Formula & Symmetry & Case & Functional & Remark & Surface energy per unit area [J m-2] \\
\hline
ZrNb2C3 & P4/nmm & (001) surface & r²SCAN & - & 1.55 \\
Ni$_2$Be$_6$Si & I4$_1$/amd & (116) surface, non-spin-polarized & r²SCAN & - & 2.11 \\
ordered inverse spinel dizinc titanate & - & (001) surface & r²SCAN & may be polar & 1.63 \\
Ba$_2$OsH$_6$ & Fm$\bar{3}$m & (551) surface & r²SCAN & - & 0.61 \\